Computed values

MS2 run on SrAs2O6 (P-31m) finished: theoretical direct band gap = 4.248 eV
r2SCAN+SOC run on Mo2TaWN2 (No. 99) finished: V/N = 12.1 Å^3/atom
DFT-PBE run on HgZnS2 (No. 156) finished: electron band mass = 0.06 m_e
PET-OMAD-S (machine-learned potential) run on AlB2P2As (No. 119) (remark: without LO-TO splitting) finished: highest Γ-point phonon frequency = 686 cm-1
GW (G0W0@PBE) run on KO3Br (R3m), +3.6% biaxial strain in the (0001) plane finished: theoretical direct band gap = 6.418 eV
DFT-PBEsol run on rock-salt ZrC (Fm-3m), at 6 GPa finished: cell parameter a = 4.632 Å, crystal density = 6.901 g/cc, average nearest-neighbor distance = 2.316 Å, d_min(C–first shell) = 2.316 Å, distance from C to its farthest first-shell neighbor = 2.316 Å, relative change in volume ΔV/V_0 = -2.385 %; vs observed: ZrC (Fm-3m) at ambient pressure: a = 4.685 Å; ZrC (face-centred cubic, Fm-3m) at ambient pressure: density 6.66 g/cm³ (theoretical density)
DFT-PBEsol run on InAlP2 (R-3m), on the lattice of InGaP2 finished: average nearest-neighbor distance = 2.592 Å, avg. NN distance at the Al site (6 neighbors) = 2.542 Å
DFT (r2SCAN) run on AlWCO (P3m1) finished: density of states N(E) averaged over approximately E_F ± 0.2 eV = 0.416 states/eV per atom, mean Fermi velocity ⟨v_F⟩ = 3.227 10⁵ m/s, polarization-averaged intraband plasma energy = 3.397 eV, in-plane Drude plasma frequency = 3.713 eV, ħω_p,c = 2.655 eV, directionally averaged resistivity–mean free path product = 15.25 10⁻¹⁶ Ω m²